{"formula": "Mg₄H₇F", "sg": "Cm", "xc": "HSE06 hybrid DFT", "calculated smallest direct band-gap energy E_g,dir [eV]": 5.94, "calculated density [g/cm3]": 1.08}
{"formula": "RuSi₄P₄", "sg": "P1", "xc": "r2SCAN meta-GGA", "volume [Å³/atom]": 16.8}
{"formula": "Pd₅Tl₃Se₂", "sg": "I4/mmm", "xc": "r2SCAN+rVV10", "magnetic moment per atom [μ_B/atom]": 0.00}
{"formula": "WIrPt", "sg": "Pnma", "xc": "r2SCAN meta-GGA", "formation energy from the elements [eV atom⁻¹]": -0.22}
{"formula": "Sc₂Se₃", "sg": "C2/m", "expt.": "Sc2Se3 (Fddd): band gap 2.13 eV", "xc": "HSE06 hybrid DFT", "calculated band-gap energy [eV]": 1.40}
{"formula": "Y₅In₃", "sg": "P6₃/mcm", "xc": "r2SCAN meta-GGA", "current spin polarisation (positive for majority spin) [%]": 0.0, "min. plasma freq. over all directions [eV]": 1.62, "highest Drude plasma frequency along any direction [eV]": 1.67, "ρλ product [10⁻¹⁶ Ω m²]": 32.9, "resistivity–mean free path product along the most favorable axis [10⁻¹⁶ Ω m²]": 30.3, "resistivity × electron MFP, worst axis [10⁻¹⁶ Ω m²]": 34.4}
{"formula": "β1-NiZn", "sg": "P4/mmm", "xc": "DFT (PBEsol)", "300 K nanowire resistivity for a square cross section 8 nm on a side [uOhm cm]": 10.6}
{"formula": "Na₄P₂S₆", "sg": "C2/m", "xc": "r2SCAN+rVV10", "volume [Å³/atom]": 22.1}
{"formula": "Ba₃SiO₅", "sg": "I4/mcm", "xc": "the Bethe-Salpeter equation (on r2SCAN's bands)", "first bright exciton's total oscillator strength [per nm³]": 0.24, "exciton singlet–triplet splitting [meV]": 7.7, "lowest bright exciton oscillator strength for optimally polarised light [per nm³]": 0.7, "Bethe-Salpeter binding energy E_b of the first singlet exciton [eV]": 0.669, "splitting between the lowest singlet and the lowest bright exciton [meV]": 376, "energy difference ΔE between the first non-dark singlet state and the lowest singlet state [meV]": 376}
{"formula": "Zr2ReRh", "sg": "Fm-3m", "xc": "r2SCAN meta-GGA", "magnetic moment per atom [μ_B/atom]": 0.00}
{"formula": "Sr8Bi4Ta3SbO24", "sg": "P-1", "xc": "r2SCAN meta-GGA", "electron effective mass [m_e]": 0.51}
{"formula": "scheelite-type LuAsO₄", "xc": "r2SCAN meta-GGA", "electron effective mass [m_e]": 0.44}
{"formula": "ZnInGa2", "sg": "R-3m", "xc": "PET-OMAD, harmonic (on a structure that the potential relaxed and DFT didn't)", "lowest zone-center optical phonon frequency (MLIP, imaginary shown as negative) [cm^-1]": 51, "highest Γ-point phonon frequency without LO-TO splitting (machine-learning potential) [cm^-1]": 191, "minimum phonon frequency over cell-doubling q-points with a machine-learned interatomic potential (negative values denote imaginary frequencies) [cm^-1]": -47, "frequency of the most unstable phonon mode with a machine-learned interatomic potential (negative, or 0 if all modes are stable) [cm^-1]": -47, "highest phonon wavenumber calculated with a machine-learning force field [cm^-1]": 191}
{"formula": "Cs2CuScI6", "sg": "Fm-3m", "xc": "r2SCAN+rVV10", "energy above the convex hull of competing phases [meV/atom]": 64}
{"formula": "YbMgS₂", "sg": "R3̄m", "xc": "r2SCAN meta-GGA", "calculated density [g/cm3]": 5.47, "energy above the convex hull of competing phases [meV/atom]": 56, "cohesive energy [eV atom⁻¹]": 4.42}
{"formula": "Cs₄CdGe₃Cl₁₂", "sg": "R3m", "xc": "r2SCAN+rVV10", "calculated density [g/cm3]": 3.61, "cohesive energy [eV atom⁻¹]": 3.27}
{"formula": "CuSn₃As₄", "sg": "P4̄3m", "xc": "r2SCAN with the coupling to phonons", "r2SCAN Sommerfeld coefficient [mJ/(mol K²)]": 10.47}
{"formula": "WOBr₃", "sg": "P2₁/c", "expt.": "WOBr3 (phase not stated): density 5.87 g/cm³", "xc": "r2SCAN meta-GGA", "calculated density [g/cm3]": 5.51, "energy above the convex hull of competing phases [meV/atom]": -18, "cohesive energy [eV atom⁻¹]": 4.06}
{"formula": "CsHg₂ScCl₆", "sg": "Cm", "xc": "r2SCAN+rVV10", "calculated density [g/cm3]": 4.82, "cohesive energy [eV atom⁻¹]": 3.22}
{"formula": "Lu₂Rh₃Ge", "sg": "R3̄m", "xc": "PBEsol with the coupling to phonons", "electronic specific heat coefficient γ [mJ/(mol K²)]": 14.13}
{"formula": "CeThC₂", "sg": "R3̄m", "xc": "r2SCAN meta-GGA", "volume [Å³/atom]": 18.4}
{"formula": "RbScO₂", "sg": "P6₃/mmc", "xc": "HSE06 hybrid DFT", "calculated smallest direct band-gap energy E_g,dir [eV]": 5.55, "calculated density [g/cm3]": 4.61, "energy above the convex hull of competing phases [meV/atom]": 15}
{"formula": "Lu3CuC4", "sg": "Immm", "xc": "r2SCAN meta-GGA", "magnetic moment per atom [μ_B/atom]": 0.00}
{"formula": "BaPt₂Al₂", "sg": "P4/nmm", "xc": "r2SCAN, from the optical spectrum", "free-carrier plasma frequency ω_p [eV]": 4.76}